Calculated properties

clean MgO(100) surface, reaction Mg(Me2amd)* + H(Me2amd)(g) → Mg(Me2amd)2* + H* (on O) (Me2amd = N,N'-dimethylacetamidinate) at a top Mg atom (originally bonded to 5 O), simulation cell with a 1.41 nm² cross-section parallel to the surface
functional: RPBE//r2SCAN+rVV10
remark: not checked against measurements; a state may be metastable
reaction energy of the ligand's uptake: 0.94 eV

a 2-atom Ru cluster on bare RuO2(110), lowest flat-lying form
functional: GGA-PBEsol
remark: the slab's magnetism may be an artefact
shortest Ru-Ru distance within the cluster: 2.41 Å
shortest distance to a surface O atom: 1.90 Å
net Bader charge on the cluster: 1.31 e
net Hirshfeld spin moment on the cluster: 0.0 μB
adhesion energy against the free cluster frozen in this shape (positive if bound): 7.10 eV

hydroxylated α-Al2O3(0001), with 15.3 bridging OH per nm², reaction O-H* + Hf(NEtMe)4 → O-Hf(NEtMe)3* + HNEtMe (first ligand exchange), 1.37 nm² cell
functional: ωB97M-V//r2SCAN+rVV10
remark: not checked against measurements; other bonds change too
reaction energy (from the separated reactants to the separated products): -1.98 eV

W(CO)6 adsorbed on hydroxylated monoclinic HfO2(-111) with 2.3 × 10¹⁴ terminal and 2.3 × 10¹⁴ bridging OH per cm², molecular adsorption, coverage 0.76 nm⁻²
functional: r2SCAN+rVV10
remark: a bond of the surface opens
net Bader charge on the adsorbate: -0.24 e
vacuum level shift on adsorption: 0.33 eV

*CH3OH + *Cl → *CH3O + *HCl on Mo(111)
functional: harmonic transition-state theory on RPBE//rev-vdW-DF2
remark: freeing the products takes more than this barrier; a lower minimum lies just before the saddle; no saddle was found on the path; a reactant or product has no intact minimum
log10 of the forward rate constant in s⁻¹ (200 °C, per site at unit coverages): 2.7
log10 of the forward rate constant in s⁻¹ (300 °C, per site at unit coverages): 4.8
log10 of the forward rate constant in s⁻¹ (400 °C, per site at unit coverages): 6.3

amorphous SiO2 film surface with an areal OH density of 4.1/nm², reaction O-H* + AlMe3 → O-AlMe2* + CH4 (AlMe3 = trimethylaluminium) at a full inhibitor layer of (dimethylamino)trimethylsilane (bound by SiMe3(NMe2) + H* → SiC3H9* + C2H7N; 2.8 per nm²), less one molecule per cell,, surface cell area 1.45 nm², p = 10 Pa
functional: transition-state theory on r2SCAN+rVV10
remark: not checked against measurements; one patch of a glass that a learned potential made; the slab has a lower form; with estimated vibrations
log10 of the rate constant of desorption of the gaseous product in s⁻¹ (250 °C): 12.1
log10 of the reaction probability per collision (250 °C): -3.3

InGaZnO4 in the amorphous phase, O atom (neighbours Ga at 1.84 Å (which has 4 O), Zn at 1.89 Å (4 O), Zn at 1.89 Å (4 O); 2.3 Å from the defect) at an O vacancy holding one H (charge -1; as H on metal; the missing O was bonded to 1 In, 1 Ga and 2 Zn; nearest metals Ga at 1.7 Å, Zn at 2.0 Å, Zn at 2.4 Å, In at 3.1 Å and Ga at 3.2 Å)
functional: LAK ΔSCF on r2SCAN geometries
remark: not checked against measurements; a learned potential made the glass; it may ionize in a larger cell; metals trap two of the electrons, and in HSE06 such forms are almost never as stable as charge +1; without the cell's charged background, about 0.2 eV higher per unit of positive charge
core-level O 1s binding-energy shift (relative to its element's mean in the defect-free film): -1.00 eV

H-terminated Si0.5Ge0.5(100)-(2×1) (one H per dimer atom), Hf atom (in C4H12HfO4; bonded to 4 O, and to Ge of the surface) of reacted Hf(OMe)4 (inserted into a surface Ge-Si bond), at a coverage of 0.82/nm²
functional: PBEsol ΔSCF on r2SCAN+rVV10 geometries
remark: its lab check passed, but had no case like this; one random arrangement of the alloy; its calibration, in a metal, may not carry over; other products may be lower; less sure for a transition metal in a compound
core-level Hf 4f7/2 binding energy (from the vacuum level of the adsorbate-free surface, calibrated to one measured line): 20.51 eV

TiN(111) with 1 ML O on the next N sites, H on 1/3 of the O, and adsorbed NH2, molecular adsorption, coverage 1.08 nm⁻²
functional: rev-vdW-DF2
remark: an idealized termination; at best metastable, as a reacted form is lower in r2SCAN+rVV10; a bond of the surface opens
shortest bond from adsorbate N to surface Ti: 1.90 Å

gaseous GeBr2I2, name: dibromodiiodogermane
functional: ωB97M-V//ωB97X-D3(BJ)
remark: not checked against measurements; probably a little low, as the bonds to iodine come out too short
vertical electron affinity: 1.55 eV
anion vertical detachment energy: 3.30 eV

antipolar Pbca-Hf0.5Zr0.5O2 with 18.8% of the host cations replaced by antimony and 4.69% of the oxygen sites left vacant to compensate, fully relaxed, single Hf13Zr13Sb6O61 SQS
functional: LDA
remark: not checked against measurements; the antipolar phase is strongly distorted
energy relative to the polar Pca21 phase: 7.8 meV per formula unit

Heusler Ni2TaAl, r²SCAN geometry
functional: HSE06
remark: the lattice has imaginary phonons at 295 K in one or more functionals
ballistic conductance per area (across the (001) plane): 0.530 ×10¹⁵ S/m²
ballistic conductance per area (across the (110) plane): 0.565 ×10¹⁵ S/m²
ballistic conductance per area (across the (111) plane): 0.593 ×10¹⁵ S/m²